Computed values

Formula, Space group, System, Theory, Remark, Distance from Ta to As (the 4 nearest As) [Å]
zinc-blende GaAs, F-43m, "Ta on Ga's site, charge +1, 1 unpaired electron", hybrid DFT (HSE06), "from a small supercell, whose images affect the defect strongly; rough, as its distortion may be an artifact of one k-point", 2.50